Within DFT-PBEsol, P_i in monoclinic gallium(III) oxide (q = +5) is found to have a distance from P to O (the nearest O) of 1.54 Å and a distance from P to O (the 2nd to 4th nearest O) of 1.57 Å.